Computed values

With r²SCAN+rVV10, we obtain for an isolated slab with 3 metal-atom layers built from bulk P21/c Hf$_{0.5}$Zr$_{0.5}$O$_2$ in the ($\bar{1}$11) orientation (Hf and Zr in alternate planes, with 4 × (O replaced by 2 F) on each face per 44 Å² cell) (remark: not checked against measurements) a layer-averaged cation Bader charge (cation layer 1, numbered from the side with the higher vacuum level) of 2.74 e, a layer-averaged cation Bader charge (cation layer 2, numbered from the side with the higher vacuum level) of 2.68 e and a layer-averaged cation Bader charge (cation layer 3, numbered from the side with the higher vacuum level) of 2.73 e.
With HSE06 on r²SCAN geometries, we obtain for an In atom (bonded to 5 O; 3.53 Å from the defect) at an O vacancy (charge +2; the missing O was bonded to 4 In; nearest metals In at 2.4 Å, In at 2.4 Å, In at 2.6 Å, In at 2.7 Å and Ga at 3.3 Å) in amorphous In-Ga-Zn oxide (In:Ga:Zn = 3:2:1) (remark: such values missed their lab check, which had only other elements; a learned potential made the glass; includes a lasting rearrangement of the glass) a ¹¹⁵In quadrupole coupling C_Q (eQV_zz/h) of -160 MHz.
With PBEsol ΔSCF on r²SCAN+rVV10 geometries, we obtain for a Cl atom (bonded to Zr; one of 2 alike) of intact adsorbed ZrCl4 on fluorinated monoclinic HfO$_2$(001) surface with 7.6 bridging F atoms per nm² (coverage 0.95 per nm²) (remark: its lab check passed, but had no case like this; one of several forms of this termination; the surface is metastable, as it has a lower form) a Cl 2p3/2 binding energy (referenced to the vacuum level of the adsorbate-free surface, calibrated to one measured line) of 204.25 eV.
With DD-RSH-CAM, we obtain for Au on Al's site in GaAl7N8 (space group Cm) (an ordered alloy, on the 2a site with 4 N neighbours at a mean 1.90 Å) a nearest-neighbour distance d$_{NN}$ of Au (neighbour: N), charge -1 of 2.16 Å, a distance of the Au atom from the lattice site, charge -1 of 0.03 Å, a nearest-neighbour distance d$_{NN}$ of Au (neighbour: N), charge -2 of 2.23 Å and a distance of the Au atom from the lattice site, charge -2 of 0.19 Å.
With DD-PBE0 on HSE06 geometries, we obtain for the Zr-Hf pair (Zr$_\text{La}$–Hf$_\text{La}$) in A-La$_2$O$_3$ (charge +1, spin 1/2, about Cs symmetry, nucleus: La with 7 O at 2.38 to 2.89 Å, 3.49 Å from the atom with the most spin, mean of 2 alike) (remark: this charge is never the stable one; the isotropic part lacks core polarization) a ¹³⁹La isotropic hyperfine coupling constant of 20.6 MHz and a ¹³⁹La dipolar hyperfine term A$_{dip}$ (A∥ = A$_{iso}$ + 2A_dip) of 6.06 MHz.
With HSE06//r²SCAN+rVV10, we obtain for a Pb monomer on bare InP(110) (remark: the same calculation in r2SCAN+rVV10 missed its lab check on barriers) a hopping barrier along the easiest diffusion direction of 0.411 eV and a ΔE$_{hop}$, second easiest direction of 0.895 eV.
Calculations on Au replacing Ni in NiSi$_2$ (space group Fm$\bar{3}$m) (rich limits set by the pure elements or spontaneous vacancies, ignoring other compounds) with RPBE on r²SCAN geometries (remark: not checked against measurements) yield a dissolution energy of Au from bulk Au (Ni-rich) of 2.39 eV and a dissolution energy of Au from bulk Au (Si-rich) of 1.45 eV.
Calculations on cleavage of the Si–O bond in Si(CH$_3$)F$_2$-OSiH$_3$, a molecular model of low-k organosilicate glass, by aqueous HF + H$_3$O⁺ (3 further explicit waters, etchant at 1 mol/L, its parts already together, associative path) with LC-ωPBE-D3(BJ)/SMD//B3LYP-D4 (remark: this method missed its lab check) yield a ΔG of the product complex vs. separated reactants (25 °C) of 31.2 kJ/mol.
Calculations on Al on Si's site with added H near the interface of nitrided SiO2 on 4H-SiC(11-20) (2.1 Å into the 4H-SiC from interface 1) with TASK (remark: one site in one model; shallow levels aren't counted; its depth differs with its charge) yield a thermodynamically stable charge state over the entire 4H-SiC band gap of 0.00 e.
Calculations on an Al atom (bonded to 5 O at 1.79 to 2.01 Å and 1 Cl at 2.49 Å; bonded to the added Cl; 3.5 Å into the amorphous Al2O3 from the electrode's outer plane) at interstitial Cl (2.2 Å into the amorphous Al2O3 from the electrode's outer plane) in a stack of amorphous Al2O3 between Mo(110) electrodes with 6.2 more O per nm² with LAK ΔSCF on r²SCAN geometries (remark: atoms' shifts narrowly missed their lab check; one small model of the interface; the stack has a lower, rebuilt form; includes a wider rearrangement of the stack; the shift's zero is unsure by a few tenths of an eV; the frozen core made Al's shifts 12% off in test molecules) yield an Al 2p binding energy shift with respect to the average in defect-free amorphous Al$_2$O$_3$ at 3–5.5 Å from the metal of 0.01 eV.
With PBEsol on HSE06 geometries, we obtain for Re on Ga's site in wurtzite GaN (space group P63mc) (charge +3, spin 1/2, about Cs symmetry, nucleus: Ga with 4 N at 1.92 to 2.08 Å, 3.28 Å from the atom with the most spin, mean of 2 alike) (remark: the isotropic part lacks core polarization) an A$_{iso}$(⁶⁹Ga) of 57.7 MHz and an anisotropic part (A∥ − a$_{iso}$)/2 of the ⁶⁹Ga hyperfine interaction of 6.49 MHz.
Calculations on Al(Me-amd) adsorbed on Al/Cu-terminated θ-CuAl2(101) (Me-amd: N,N'-dimethylacetamidinate) with rev-vdW-DF2 yield a net adsorbate charge (Bader partitioning of the electron density) of -0.09 e, a work function change upon adsorption at one adsorbate per 1.41 nm² of -1.07 eV and a wavenumber of the stiffest harmonic adsorbate mode of 3088 cm^-1.
With hybrid DFT (HSE06), we obtain for hydrogen interstitial defect in a-Sn-Zn-O, Sn/Zn = 1/1 (155-atom sample no. 1) (remark: a learned potential made the glass; the activation energy is too high, to judge by measurements on In-Ga-Zn oxides) a long-range migration barrier from the lowest-energy site, charge state +1 of 1.49 eV.
With r²SCAN+rVV10, we obtain for single Xe atom on free-standing graphene, V6 vacancy (one missing hexagon) (remark: r2SCAN+rVV10 missed its lab check on the few such cases measured) an energy of the penetration transition state with respect to the free gas of 0.36 eV, an adsorption energy E$_{ads}$ in the physisorbed state (negative when bound) of -0.195 eV and an activation energy for permeation from the physisorbed state of 0.56 eV.
Calculations on the reaction Rh(cyclo[CCHCHCHCH])(cod)* → Rh(cod)* + cyclo[CCHCHCHCH]* on Rh(100) (cod: 1,5-cyclooctadiene) with RPBE//rev-vdW-DF2 (remark: an adsorbate's ring lies on the surface, and has nearly left its metal) yield an E$_a$ from the adsorbed reactant of 0.33 eV.
Calculations on diffusion of the pair of substitutional Zn and a vacancy on Al sites along the Σ5 (310)[001] symmetric tilt grain boundary in CsCl-type IrAl with DFT (PBEsol) (remark: not checked against measurements) yield a migration barrier along [001] of 1.08 eV, a migration barrier along [1$\bar{3}$0] of 4.16 eV, a minimum migration barrier over directions, relative to the bulk value of -1.45 eV and a migration barrier in the easiest direction minus the bulk's, plus the segregation energy of -1.18 eV.